We ran UppASD on a fit to orders in HSE06 on A-site-ordered perovskite Cu3Fe4NdO12 (couplings: orders-hse06, transition: Néel, kelvin: 300) and found that its highest magnon frequency at 300 K is 14.4 THz, its highest-energy magnon linewidth at 300 K is 1.3 THz and its AFM transition temperature T_N (as used in spin dynamics) is 642 K.